First-principles data

an O vacancy with added N near the interface of amorphous Al2O3 on amorphous InGaZnO4, 2.0 Å into the amorphous Al2O3 from interface 1 | DFT-HSE06 (remark: one site in one model; a lower state of another sort isn't counted; a lower structure may be missing; the defect moves or rebonds away from this site; includes a wider rearrangement of the stack; an unsure charge correction; not checked against measurements) | passivation reaction energy (negative if exothermic) exchanging atoms with N2 molecules (Fermi level at mid-gap of amorphous InGaZnO4): 0.26 eV | passivation reaction energy (negative if exothermic) from NH3, releasing 3/2 H2 (Fermi level at mid-gap of amorphous InGaZnO4): 1.37 eV